Simulation summary

In-substituted 3C-SiC (F-43m, 0.926% of the Si sublattice, dopant concentration 4.5×10²⁰ cm⁻³), periodic array of neutral dopants, at the undoped r2SCAN lattice, no spin-orbit coupling by TASK on r2SCAN geometries (remark: not checked against measurements; its carriers are neither clearly free nor bound; the valence band edge is ill-defined) -> computed bottom of the in-gap minority-spin impurity band, measured from the valence band maximum 0.02 eV, In character of the minority-spin in-gap impurity band 9 %